Formula, System, Functional, ¹⁷O A-tensor eigenvalue of smallest magnitude [MHz], Oxygen-17 hyperfine interaction tensor eigenvalue with the middle absolute value [MHz], Largest-magnitude principal value of the ¹⁷O hyperfine tensor [MHz], Core spin-polarisation contribution to A_iso(¹⁷O) [MHz]
ZnO, "Rh replacing Zn (Rh(Zn)), charge +2, spin 1/2, about Cs symmetry, nucleus: O with 1 Rh at 1.89 Å and 3 Zn at 2.06 to 2.11 Å, 1.89 Å from the atom with the most spin", HSE06, 3.30, 10.8, -38.9, 10.2